DFT results

Q: What does r2SCAN+rVV10 give for Ta2NiS4 in P-3m1?
A: The net spin moment is 0.00 μB/atom.

Q: What does r2SCAN meta-GGA give for KV4O10 in Cmcm (remark: the magnetic order is undecided)?
A: The net spin moment is 0.00 μB/atom.